First-principles data

AuCu7Sn8 (space group P2/m) by r2SCAN → D(E) averaged from about 0.4 eV below to about 0.4 eV above EF 0.315 states/eV per atom
Au4In (space group C2/m), neutral point defect N_i, cell size N_atoms = 30 by PBEsol → D(E) averaged from about 0.4 eV below to about 0.4 eV above EF 0.297 states/eV per atom
Sr2MgIr3Sb4 (space group P-4m2), neutral point defect V_Sb (site 1 of 3), cell size N_atoms = 30 by r2SCAN+SOC → D(E) averaged from about 0.4 eV below to about 0.4 eV above EF 0.542 states/eV per atom
La3Au8In3 (space group C2/m), neutral point defect In_La (18-fold site), cell size N_atoms = 28 by mBEEF → D(E) averaged from about 0.4 eV below to about 0.4 eV above EF 0.457 states/eV per atom
V7Al (space group R-3m), Tl substituting for Al, 1 in 4 by HISS (remark: doubtful: the cell isn't fully relaxed) → D(E) averaged from about 0.4 eV below to about 0.4 eV above EF 0.695 states/eV per atom
Hf3Te2 (space group I4/mmm), point defect Ti_Hf (10-fold site), doped with 6.67% titanium by HSE06+D3(BJ) → D(E) averaged from about 0.4 eV below to about 0.4 eV above EF 0.396 states/eV per atom
CrMn3S6 (space group R-3) by PBEsol → D(E) averaged from about 0.4 eV below to about 0.4 eV above EF 0.575 states/eV per atom, spin polarization near EF -15.08 %, maximum atom-resolved spin moment 2.324 μB
Ba2Mg3Ag (space group R-3m), point defect Cs_Ba, 1 out of 8 by SOGGA → D(E) averaged from about 0.4 eV below to about 0.4 eV above EF 0.845 states/eV per atom
TaNbIn (space group I4mm), neutral In vacancy, 27-atom cell by HSE06 → D(E) averaged from about 0.4 eV below to about 0.4 eV above EF 0.587 states/eV per atom
Hf2TaS5Te (space group P3m1), point defect Ga_Hf (6-fold site), 1 out of 8 by rVV10 → D(E) averaged from about 0.4 eV below to about 0.4 eV above EF 0.388 states/eV per atom
CaCu6Si2 (space group P4/mmm), point defect Sb_Si, 1 out of 8 by vdW-DF3-opt1 → D(E) averaged from about 0.4 eV below to about 0.4 eV above EF 0.291 states/eV per atom
Zr4GaN3 (space group P63/mmc), neutral Ga vacancy, 48-atom cell by r2SCAN → D(E) averaged from about 0.4 eV below to about 0.4 eV above EF 0.319 states/eV per atom
SrLaRh2N2 (space group P-4m2) by mBEEF → D(E) averaged from about 0.4 eV below to about 0.4 eV above EF 0.376 states/eV per atom
Pt7Al (space group Fm-3m), Ga substituting for Al, 1 in 4 by HSE06 → D(E) averaged from about 0.4 eV below to about 0.4 eV above EF 0.763 states/eV per atom
Ta3Pd (space group Pm-3n) by vdW-DF-cx → D(E) averaged from about 0.4 eV below to about 0.4 eV above EF 1.014 states/eV per atom
Si2GeSn (space group Pmm2), point defect Bi_Sn (next to 2 Ge and 2 Sn), 1 out of 8 by optPBE-vdW → D(E) averaged from about 0.4 eV below to about 0.4 eV above EF 0.193 states/eV per atom
Au3SnBi2 (space group Fmmm) by TM → D(E) averaged from about 0.4 eV below to about 0.4 eV above EF 0.459 states/eV per atom
CaLa2Bi9 (space group P4/mmm), neutral La vacancy, 24-atom cell by r2SCAN → D(E) averaged from about 0.4 eV below to about 0.4 eV above EF 0.584 states/eV per atom
CaFeNiSi2 (space group I-4m2), neutral point defect V_Si, cell size N_atoms = 45 by r2SCAN+rVV10 → D(E) averaged from about 0.4 eV below to about 0.4 eV above EF 0.608 states/eV per atom, spin polarization near EF -11.84 %, cell spin magnetic moment 18.64 μB, maximum atom-resolved spin moment 2.877 μB
Sc5AsSe5 (space group C2/m) by N12 → D(E) averaged from about 0.4 eV below to about 0.4 eV above EF 0.358 states/eV per atom
VIr2TeSe5 (space group Cm) by N12 → D(E) averaged from about 0.4 eV below to about 0.4 eV above EF 0.570 states/eV per atom, spin polarization near EF 23.29 %, maximum atom-resolved spin moment 1.239 μB
SrMgIn2Al (space group I-4m2), neutral point defect V_Al, cell size N_atoms = 25 by r2SCAN+SOC → D(E) averaged from about 0.4 eV below to about 0.4 eV above EF 0.370 states/eV per atom
AlB2-type TiB2 (space group P6/mmm), Sn substituting for Ti, 1 in 8 by BLYP → D(E) averaged from about 0.4 eV below to about 0.4 eV above EF 0.197 states/eV per atom
TiNb2Ru6Al3 (space group I4/mmm), neutral point defect V_Ru (next to 4 Al, 2 Nb and 2 Ti), cell size N_atoms = 24 by HSE03 → D(E) averaged from about 0.4 eV below to about 0.4 eV above EF 0.230 states/eV per atom
Ta (space group P63/mmc), Zr substituting for Ta (16-fold site), 1 in 36 by BEEF-vdW → D(E) averaged from about 0.4 eV below to about 0.4 eV above EF 0.846 states/eV per atom
Ti4GaC2S (space group P-6m2), Zn substituting for Ga, 1 in 4 by HSE06 → D(E) averaged from about 0.4 eV below to about 0.4 eV above EF 0.252 states/eV per atom
Zr4CN2 (space group Imma) by r2SCAN → D(E) averaged from about 0.4 eV below to about 0.4 eV above EF 0.317 states/eV per atom, excess enthalpy over a mechanical mixture of Cmmm Zr4N3 and Cmmm Zr4C3 -20.57 meV per atom
Co2AgCu (space group P3m1), Mg substituting for Cu (next to 3 Ag and 9 Cu), 11.1% Mg by PBEsol → D(E) averaged from about 0.4 eV below to about 0.4 eV above EF 0.777 states/eV per atom, spin polarization near EF -54.77 %, cell spin magnetic moment 29.2 μB, maximum atom-resolved spin moment 1.715 μB
Ag2In3Bi (space group Fmm2), neutral Bi-on-In antisite (next to 4 Ag, 3 Bi and 8 In), 36-atom cell by HSE12s → D(E) averaged from about 0.4 eV below to about 0.4 eV above EF 0.366 states/eV per atom
LaNiO3 (space group R-3c), Ru substituting for Ni, 25% Ru by r2SCAN → D(E) averaged from about 0.4 eV below to about 0.4 eV above EF 0.211 states/eV per atom, spin polarization near EF -26.55 %, cell spin magnetic moment 7.907 μB
GeSi4C4Sn (space group Cm) by PBEsol → D(E) averaged from about 0.4 eV below to about 0.4 eV above EF 0.108 states/eV per atom
HfPtPdCu (space group I-4m2), neutral Cu-on-Pt antisite, 32-atom cell by HSE06 → D(E) averaged from about 0.4 eV below to about 0.4 eV above EF 0.296 states/eV per atom